DFT results

Compound & Symmetry & System & Theory & Remark & Result \\
\hline
BaSnPb2O6 & P4/mmm & on the lattice of BaSnZr2O6 & PBE & doubtful & density of states within about 0.2 eV of the Fermi energy 0.055 states/eV per atom \\
AlRhAgPt & Pmmm, no. 47 & - & LDA & - & density of states within about 0.2 eV of the Fermi energy 0.759 states/eV per atom; mean Fermi velocity ⟨vF⟩ 3.550 10⁵ m/s \\
W2GeSi3 & Amm2 & -1.5% biaxial strain in the (100) plane & r2SCAN & - & density of states within about 0.2 eV of the Fermi energy 0.075 states/eV per atom \\
WHfSi4 & Cmmm, no. 65 & - & PBEsol & - & density of states within about 0.2 eV of the Fermi energy 0.326 states/eV per atom \\